First-principles data

Compound, Symmetry, System, Method, Result
K4H4TeSSe2, Cm, -, DFT-HSE06, theoretical band gap Eg 3.73 eV
Cu2SrBaS2F2, P4mm, shear strain of +3.6% between the [110] and [001] directions, r²SCAN+D4, low-frequency dielectric constant 12.5